DFT results

According to PBEsol, Pt replacing Pd (Pt<sub>Pd</sub>) (site 1 of 3) in Sr<sub>2</sub>Pd<sub>4</sub>InAs<sub>3</sub> (C222, #21) (site fraction 1/12) has a substitutional energy of 0.1 eV.